NaGd(SO4)2·H2O (P3221) was studied in r2SCAN shifted to the HSE06 gap, where its onset of direct absorption at 1 per μm equals 7.77 eV, its computed onset above band gap equals 0.02 eV, its onset of direct absorption at 10 per μm equals 10.07 eV, its direct absorption at 589 nm equals 0.00 per μm and its efficiency of an ideal solar cell 0.5 μm thick by direct absorption equals 0.0 %.